Formula & Functional & Remark & Thermochemical threshold at 0 K [eV] \\
\hline
gas-phase dissociative ionization e⁻ + B(iPr)3 → B(iPr)2 + iPr⁺ + 2 e⁻ & B2GP-PLYP-D3(BJ)//ωB97X-D3(BJ) & not checked against measurements & 11.35 \\